{"formula": "WNi6Zn", "sg": "Cmmm", "case": "(011) surface", "xc": "r2SCAN meta-GGA", "surface energy [J/m²]": 2.29}